Calculated properties

## PdFePt3Ni3 in P-4m2
DFT-r2SCAN results
net magnetization: 0.87 μ_B/atom

## WSSe, nanosheet, +2.4% biaxial strain in its plane
DFT-r2SCAN results
lowest zone-centre optic mode frequency (negative when imaginary): 198.5 cm-1

## Pb<sub>3</sub>SSe<sub>2</sub> in #71, -1.2% biaxial strain in the (001) plane
SevenNet-0 (machine-learned potential) results
atomic volume: 28.7 Å³ per atom

## Pd<sub>2</sub>SrAs<sub>2</sub> in #123
PET-OMat-S (machine-learned potential) results
atomic volume: 20.5 Å³ per atom